Computed values

Q: What does DFT-PBE give for NaLaSn2O6 (sodium lanthanum tin oxide) [Fm-3m, No. 225]?
A: The average volume per atom is 13.5 Å^3/atom.

Q: What does EAM (force field) give for Ti2Co3Ag [R-3m]?
A: The average volume per atom is 14.5 Å^3/atom.